clean Co(0001), reaction SiH3* → SiH2* + H* (further dissociation; following SiH4 → SiH3* + H*; the grafted Si is bonded to three Co of the surface), periodic surface cell, 0.84 nm²
functional: rev-vdW-DF2//r2SCAN+rVV10
remark: not checked against measurements
activation energy: 0.02 eV
reverse reaction barrier: 0.16 eV

ferroelectric lithium niobate, K-on-Li substitution
functional: hybrid DFT (HSE06)
remark: this charge state isn't settled
nearest-neighbour K–O distance, charge state -1: 2.31 Å
off-center displacement of K (charge state -1): 0.52 Å